Simulation summary

| compound | symmetry | functional | formation energy [eV per atom] |
|---|---|---|---|
| Li₂Ba₂Sr₂Sc₂HfO₈Te₂ | #139 | r2SCAN | -3.04 |
| AlV₂O₄ | #65 | r2SCAN | -2.71 |
| Na₃C₂As | #164 | r2SCAN | -0.35 |
| LuSc2N | P63/mmc | r2SCAN | -1.02 |